Computed values

When an N atom (bonded to 1 Al at 1.91 Å and 3 Ga at 1.94 to 1.96 Å; 3.2 Å from the defect's centre; 4.1 Å into the Al0.25Ga0.75N from the interface at the N face (000-1) of GaN) at an N vacancy (charge +1; 4.1 Å into the Al0.25Ga0.75N from the interface at the N face (000-1) of GaN) in a stack of Al0.25Ga0.75N/GaN(0001) with the Al0.25Ga0.75N coherently strained to the substrate is calculated with HSE06 (remark: one small model of the interface; the alloy is an ordered stand-in), the ground-state intrinsic atomic orbital (IAO) charge on the nitrogen atom is -0.90 e.

When an N atom (bonded to 2 N at 1.35 Å with an angle of 120°; 0.6 Å from the defect's centre; 3.6 Å into the GaN from the interface at the Ga face (0001) of GaN) at a Ga vacancy (charge +3; 3.4 Å into the GaN from the interface at the Ga face (0001) of GaN) in a stack of Al2O3 on (0001)-oriented GaN is calculated with HSE06 (remark: one small model of the interface; the glass has partly ordered; includes a wider rearrangement of the stack; atoms move off their sites), the ground-state intrinsic atomic orbital (IAO) charge on the nitrogen atom is 0.11 e.